Relaxed structures from a DFT study of Tc on Mg's site in MgO (Fm-3m)

They can include metastable forms, forms that only their symmetry keeps from distorting, and reference structures, such as a clean host or a free molecule. Many lattices were held, and may come from another functional. Learned potentials proposed many of the starting structures, and made any amorphous part.

A supercell with the defect (79 Mg, 80 O and 1 Tc atoms, charge +3, net moment 2 μB), relaxed in HSE06:
160
Lattice="4.2038 8.4076 -8.4076 8.4076 8.4076 4.2038 8.4076 -8.4076 4.2038" pbc="T T T"
O 6.284 6.325 -6.333
Mg 4.203 6.254 -6.235
Mg 6.354 8.408 -6.237
O 8.415 2.081 -4.205
Mg 10.437 2.175 -4.205
O 2.102 4.204 -4.204
Mg 4.201 4.193 -4.191
O 6.299 4.206 -4.208
Mg 8.393 4.217 -4.206
O 10.531 4.196 -4.207
O 4.203 6.319 -4.206
Mg 6.309 6.299 -4.189
O 8.402 6.307 -4.215
Mg 10.505 6.321 -4.207
O 6.287 8.408 -4.21
Mg 8.417 8.408 -4.199
O 10.503 8.408 -4.212
O 8.402 10.508 -4.215
Mg 10.505 10.494 -4.207
O 10.531 12.619 -4.207
O 12.611 0 -2.198
Mg 6.306 0 -2.102
O 8.424 0 -2.127
O 2.08 2.082 -2.074
Mg 4.214 2.106 -2.106
O 6.306 2.099 -2.102
Mg 8.397 2.107 -2.098
O 10.531 2.082 -2.13
O 14.691 2.082 -2.13
O 4.199 4.2 -2.094
Mg 6.306 4.203 -2.102
O 8.412 4.2 -2.11
Mg 10.505 4.217 -2.098
O 12.609 4.192 -2.123
Mg 14.715 4.218 -2.095
O 6.306 6.305 -2.102
Mg 8.408 6.302 -2.115
O 10.507 6.305 -2.106
Mg 12.608 6.32 -2.098
O 14.71 6.307 -2.098
Mg 16.802 6.302 -2.107
Mg 6.306 8.408 -2.102
O 8.404 8.408 -2.118
Mg 10.513 8.408 -2.116
O 12.604 8.408 -2.098
Mg 14.698 8.408 -2.107
O 16.829 8.408 -2.077
Mg 8.408 10.514 -2.115
O 10.507 10.51 -2.106
Mg 12.608 10.495 -2.098
O 14.71 10.509 -2.098
Mg 16.802 10.513 -2.107
Mg 10.505 12.598 -2.098
O 12.609 12.623 -2.123
Mg 14.714 12.598 -2.095
Mg 10.462 0 -2.033
Mg 12.611 2.153 -2.032
Mg 8.409 8.408 -0.078
Mg 6.321 -2.107 0
O 8.418 -2.101 -0.006
Mg 10.505 -2.107 0.016
Tc 0 0 0
O 1.934 0 0.001
Mg 4.299 0 0.002
O 6.326 0 -0.005
Mg 8.406 0 0.011
O 10.529 0 -0.004
O 4.196 2.081 0.001
Mg 6.321 2.107 0
O 8.418 2.101 -0.005
Mg 10.505 2.107 0.016
O 12.61 2.088 -0.002
Mg 14.716 2.108 0.014
Mg 2.174 2.175 0.001
Mg 4.218 4.217 0.002
O 6.312 4.206 0.005
Mg 8.41 4.194 -0.013
O 10.509 4.204 0
Mg 12.609 4.214 0.013
O 14.707 4.202 -0.005
Mg 16.8 4.19 -0.002
Mg 18.845 6.232 -0.001
Mg 6.303 6.299 -0.014
O 8.409 6.319 0.002
Mg 10.514 6.3 -0.016
O 12.601 6.307 0.005
Mg 14.698 6.3 0
O 16.823 6.327 -0.001
O 10.49 8.408 0.004
Mg 12.613 8.408 -0.011
O 14.693 8.408 0.005
Mg 16.72 8.408 -0.002
O 19.084 8.408 -0.001
Mg 10.514 10.515 -0.016
O 12.601 10.509 0.005
Mg 14.698 10.515 0
Mg 12.61 0 0.078
Mg 8.408 6.255 2.032
Mg 10.557 8.408 2.033
O 4.204 -4.204 2.102
Mg 6.305 -4.19 2.095
O 8.41 -4.215 2.123
Mg 10.514 -4.19 2.098
Mg 4.217 -2.105 2.107
O 6.309 -2.101 2.098
Mg 8.411 -2.088 2.098
O 10.512 -2.102 2.106
Mg 12.611 -2.106 2.114
O 4.19 0 2.076
Mg 6.321 0 2.107
O 8.415 0 2.098
Mg 10.506 0 2.116
O 12.615 0 2.118
Mg 4.217 2.105 2.107
O 6.309 2.101 2.098
Mg 8.411 2.088 2.098
O 10.512 2.102 2.106
Mg 12.611 2.106 2.114
O 14.713 2.102 2.102
O 4.204 4.204 2.102
Mg 6.304 4.19 2.095
O 8.41 4.215 2.123
Mg 10.514 4.191 2.098
O 12.607 4.208 2.11
Mg 14.713 4.205 2.102
O 16.82 4.208 2.094
O 6.328 6.325 2.129
O 10.488 6.326 2.13
Mg 12.622 6.301 2.098
O 14.713 6.309 2.102
Mg 16.805 6.301 2.106
O 18.939 6.326 2.074
O 12.595 8.408 2.127
O 8.408 8.408 2.198
O 8.408 -6.473 4.203
O 10.488 -4.212 4.207
Mg 8.408 -4.106 4.204
O 8.407 -2.085 4.204
Mg 10.514 -2.087 4.206
O 12.617 -2.101 4.215
Mg 8.408 0 4.204
O 10.515 0 4.212
Mg 12.602 0 4.199
O 14.732 0 4.21
O 8.408 2.085 4.204
Mg 10.513 2.087 4.207
O 12.617 2.101 4.214
Mg 14.71 2.108 4.189
O 16.816 2.088 4.206
Mg 8.407 4.106 4.204
O 10.488 4.212 4.207
Mg 12.626 4.19 4.206
O 14.72 4.202 4.208
Mg 16.818 4.214 4.191
Mg 10.581 6.232 4.205
O 12.604 6.327 4.205
O 8.408 6.473 4.204
Mg 14.664 0 6.237
Mg 16.816 2.153 6.235
O 14.735 2.082 6.333
